Calculated properties

1. ordered Ga0.75Al0.25P in P-43m, Ba-on-Al substitution, ordered phase of the alloy: DD-RSH-CAM (remark: a further charge may be stable; this method missed its lab check) lowest value of q among the stable charge states -1 e
2. otherwise H-terminated Si(110), band of the symmetric C-H stretch of CH3 bonded to Si (mixed with the symmetric C-H stretch of CH3 bonded to Ga; one mode per cell) at the reacting site after the step Ga(CH3)3(g) → Ga(CH3)2* + CH3* (at two bonded surface atoms (bare Si and bare Si)), 1.3 nm² supercell: r2SCAN+rVV10 (remark: the product may have lower forms) mean bond distance of the stretching bonds 1.094 Å, Cartesian harmonic force constant k coupling the two atoms along their bond 30.0 eV/Å², assigned motion's contribution to the vibrational band 58 %
3. gaseous Hdmamp, name: 1-dimethylamino-2-methyl-2-propanol: binary-encounter-Bethe (BEB) theory on G0W0 levels//ωB97X-D3(BJ) (remark: not checked against measurements) electron-impact total ionization cross section (TICS) at 70 eV 21.6 Å², electron-impact total ionization cross section (TICS) at 100 eV 21.2 Å², electron-impact total ionization cross section (TICS) at 200 eV 17.0 Å², electron-impact total ionization cross section (TICS) at 500 eV 10.0 Å², electron-impact total ionization cross section (TICS) at 1000 eV 6.09 Å²
4. bare Ta(110), surface Ta atom (bonded to 10 Ta, and to Cl and Al of the adsorbate; level with the adsorbate-free surface's top heavy atom) beside reacted AlMe2Cl (split into C2H5Al (on Ta), H (on Ta) and Cl (on Ta)), coverage 0.81 per nm²: RPBE ΔSCF on r2SCAN+rVV10 geometries (remark: its lab check passed, but had no case like this; other products may be lower) EB(Ta 4f7/2) (EF = 0, calibrated to one experimental line) 21.97 eV, Ta 4f7/2 binding energy shift relative to the substrate peak 0.40 eV
5. gaseous BClBr, name: bromochloroboron: binary-encounter-Bethe (BEB) theory on G0W0 levels//ωB97X-D3(BJ) (remark: not checked against measurements) electron energy E_max at peak ionization cross section 64 eV
6. alpha-Al2O3 in R-3c, N–Cu complex (N_O–Cu_i), charge +2, spin 1, about C1 symmetry, nucleus: Cu with 5 O at 1.93 to 2.01 Å, 1 N at 1.94 Å and 2 Al at 2.26 to 2.28 Å, part of the defect and with the most spin: r2SCAN on HSE06 geometries Voronoi atomic spin population ρ 0.868 electrons
7. GaN, Cu-on-Ga substitution, neutral defect with 2 unpaired electrons, directionally averaged: HSE06 (partly with r2SCAN force constants) + T-matrix and Boltzmann transport (remark: the same calculation in r2SCAN missed its lab check; leaves out scattering by the defect's spin or reorientation; rough, as its electronic state depends on the k-points) defect concentration giving ΔκL/κL,0 = −10% at 300 K 6.4e+18 cm⁻³, defect concentration giving ΔκL/κL,0 = −50% at 300 K 7.9e+19 cm⁻³
8. fourth transition state in the aqueous cleavage of the Si-N bond of Si(OH)2F-NHSiH3 (a cluster model of silicon nitride) by OH⁻ with N(CH3)4⁺, 3 further explicit waters, etchant at 1 mol/L, its parts already together, associative path; at this point: Si-N breaks: B3LYP-D4/C-PCM silicon–nitrogen separation along the bond to the leaving group 2.335 Å, absolute value of the imaginary frequency 177 cm⁻¹
9. reaction CH3OH* → CH3* + OH* on Mo(110) precovered with 1.1 PhMe per nm², 1.75 nm² surface supercell: r2SCAN+rVV10//rev-vdW-DF2 (remark: the same calculation in rev-vdW-DF2 missed its lab check on clean surfaces' barriers; any barrier to entering the layer is left out) energy of the activated complex relative to the reactant in the gas phase 0.05 eV
10. Pd segregant at the N-terminated Ru(0001)/TiN(111) coincidence interface, substituting at the Ru site of greatest compression, areal density one solute per 1.01 nm², 16:13 cell matching, rotation angle 13.9°, TiN in-plane strains of 0.3% and 0.3%: DFT (r2SCAN) (remark: not checked against measurements; an idealized interface, with no sites tried inside the TiN) segregation energy relative to a substitutional site in bulk Ru (negative = favorable segregation) -0.25 eV
11. Sc-doped GaN (P63mc, 1.39% of Ga sites substituted, 6.1×10²⁰ cm⁻³), periodic neutral impurities, r2SCAN lattice of the undoped host, spin-orbit coupling neglected: DFT (r2SCAN) (remark: not checked against measurements) centre of the Sc d level in the conduction band measured from the top of the valence band 4.77 eV, lower edge of the resonant Sc d level in the CB with respect to the VBM 4.59 eV, upper limit of the conduction-band Sc d level above the valence band maximum (VBM) 5.25 eV, degree of filling of the Sc d-derived band lying in the conduction band 0.0 %, Sc weight (Sc d level in CB) 47 %
12. interstitial Ag atom in the vicinity of the a-Al2O3/a-InGaZn4O7 interface, 0.1 Å into the amorphous InGaZn4O7 from interface 1, bonded to 4 O at charge +3, bonded to 4 O + 1 Zn at charge +1, Fermi level at the VBM of amorphous InGaZn4O7, against fcc Ag: HISS (remark: one site in one model; includes a wider rearrangement of the stack; the defect moves or rebonds away from this site; a hybrid's energy for a metal is a doubtful reference; not checked against measurements) formation energy for a defect charge of +1 -0.99 eV
13. SiH4* → SiH3* + H* step on Si-terminated NiSi2(111) at a PF3 precoverage of 1.7 nm⁻², 1.15 nm² surface supercell: harmonic transition-state theory on r2SCAN+rVV10//rev-vdW-DF2 (remark: the same calculation in rev-vdW-DF2 missed its lab check on clean surfaces' barriers) lg(k_fwd/s⁻¹) at 200 °C 4.9, lg(k_fwd/s⁻¹) at 300 °C 6.1, lg(k_fwd/s⁻¹) at 400 °C 6.9, decadic logarithm of the reactive sticking coefficient at 300 °C in the absence of blocking by the layer -5.7
14. amorphous indium gallium zinc oxide with an atomic ratio of In:Ga:Zn = 1:3:2, O atom (bonded to 1 In, 1 Ga and 1 Zn; to 1 In and 2 Zn without the defect; 3.52 Å from the defect) at interstitial H (charge -1; as a hydroxyl; nearest metals Zn at 2.3 Å, Zn at 2.4 Å, Ga at 2.6 Å, In at 2.6 Å and In at 3.0 Å): DFT (r2SCAN) (remark: not checked against measurements; a learned potential made the glass; metals trap two of the electrons, and in HSE06 such forms are almost never as stable as charge +1; without the cell's charged background, about 0.2 eV higher per unit of positive charge; with the core hole its sign may differ) initial-state O 1s binding energy relative to the average for oxygen in the defect-free film -0.87 eV, O 1s BE shift (initial state only, same atom, defective minus pristine) -0.63 eV
15. normal spinel MgAl2O4, Ti at an interstitial site: hybrid DFT (HSE06) (remark: a lower state may be missing; less sure for a partly filled d or f shell; the host's gap may be too narrow; this method missed its lab check) ε(0/+) − Ev 6.89 eV, donor ionization energy (0/+) 0.29 eV
16. fluorinated bixbyite Y2O3(111) at a bridging F coverage of 3.1 nm⁻², etch step *YF + HF(g) → *YF-F + H (on 1 O), where F is shared with Y and Y (HF splitting its H-F bond), at a site with one Y that starts bonded to O at 2.21, O at 2.27, O at 2.30, O at 2.32, O at 2.34 and F at 2.40 Å, 1.94 nm² cell: HSE06-D3(BJ)//r2SCAN+rVV10 calculated band gap of the thin slab before the reaction step, including surface states 5.15 eV, slab HOMO energy vs. vacuum before the reaction step -6.79 eV, vacuum-referenced lowest unoccupied eigenvalue of the slab prior to the step -1.63 eV, calculated electronic band gap of the product-adsorbed thin slab, with surface states included 5.18 eV